| Crystal | Symmetry | System | Theory | Remark | Result |
|---|---|---|---|---|---|
| rhombohedral Ag2Ta4O11 | R-3c, #167 | point defect Ti_Ta, site multiplicity 18, Wyckoff letter e, coordinates 0.36 0 0.25 | r2SCAN with HSE06 band edges | further charges may be stable | zero-phonon line for electron capture in charge state 0 3.25 eV; Franck–Condon shift for electron capture at charge 0 0.96 eV; mean phonon energy of the q → q − 1 electron-capture transition with q = 0 55 meV; S (Huang–Rhys, lower bound) for e⁻ capture at q = 0 17.5; classical electron capture barrier ΔEb (initial charge 0) 1.37 eV; Eem (radiative e⁻ capture, initial charge 0) 2.29 eV |
| cubic Sc2O3 | Ia-3, #206 | point defect Ta_i | HSE06 | - | zero-phonon line for electron capture in charge state +5 3.07 eV; Franck–Condon shift for electron capture at charge +5 1.08 eV; mean phonon energy of the q → q − 1 electron-capture transition with q = +5 67 meV; S (Huang–Rhys, lower bound) for e⁻ capture at q = +5 16.1; classical electron capture barrier ΔEb (initial charge +5) 0.92 eV; Eem (radiative e⁻ capture, initial charge +5) 1.99 eV |